DFT results

Crystal, Space group, Theory, Wavelength of the reflectance dip [nm], Reflectance at the dip minimum [%]
Zr3Ag5, P4/mmm, r2SCAN meta-GGA, 740, 66
BaSrPd4, F-43m, r2SCAN meta-GGA, 660, 51